Calculations on a Hf atom (bonded to 4 N, and to O of the surface) of intact adsorbed Hf(NMe2)4 on hydroxylated (-111) facet of m-HfO2 bearing 2.3 terminal and 2.3 bridging OH groups plus 2.3 adsorbed H2O per nm² (0.76 nm⁻² coverage) with r2SCAN ΔSCF on r2SCAN+rVV10 geometries (remark: its lab check passed, but had no case like this; at best metastable, as a reacted form is lower; a bond of the surface opens; less sure for a transition metal in a compound) yield a hafnium 4f7/2 core-electron binding energy shift (ΔCEBE) from the same level in the substrate of -0.65 eV, a Hf 4f7/2 BE shift from the substrate line (initial-state part only) of -0.62 eV and a final-state term of ΔEB(Hf 4f7/2) relative to the substrate peak of -0.03 eV.